post-perovskite GeMgO₃, under uniaxial strain of +1.5% in the [010] direction
functional: r2SCAN meta-GGA
longest distance from O to its first shell of neighbours: 2.039 Å
mean transverse strain: -0.212 %

B₂Ba₂O₆Sr in C2/m
functional: DFT (PBEsol)
energy of formation: -2.89 eV per atom

AsO₄Ta in Cmc2₁
functional: SevenNet-0+D3(BJ) (machine-learned potential)
energy of formation: -2.12 eV per atom

cubic BAs in F-43m
functional: MS-PBEl
energy of formation: -0.10 eV per atom

Ga6AlP3Sb4 in R3m
functional: DFT (PBEsol)
volume: 24.9 Å³ per atom

BeZnGe2As4 in I-4
functional: r2SCAN meta-GGA
remark: without LO-TO splitting
top optical phonon: 508 cm⁻¹

As₂Ge₂ScZr in P4mm
functional: MACE-MPA-0 (machine-learned potential)
elastic constant C44: 7.11 GPa
Poisson's ratio (Hill average): 0.334

Br₆MgSn in R3̄
functional: GW (G₀W₀@r2SCAN)
computed band gap: 3.01 eV